Computed values

| compound | symmetry | case | method | result |
|---|---|---|---|---|
| V4Rh | C2/m, monoclinic | - | HSE06 | mean density of states in a window of roughly ±0.2 eV centred on E_F 0.511 states/eV per atom |
| MgIrGa | I4mm, tetragonal | +2% (001) biaxial strain, out-of-plane dimension fixed | PBEsol | mean density of states in a window of roughly ±0.2 eV centred on E_F 0.488 states/eV per atom; average band velocity magnitude at E_F 3.435 10⁵ m/s; elastic strain energy 11.59 meV per atom; mean biaxial stress (tension positive) 5.738 GPa |
| Sc2Ag3 | I4/mmm, tetragonal | P = 10 GPa | optB88-vdW | mean density of states in a window of roughly ±0.2 eV centred on E_F 0.681 states/eV per atom |
| Tl2HgTe2 | P21/m | - | SG4 | mean density of states in a window of roughly ±0.2 eV centred on E_F 0.427 states/eV per atom |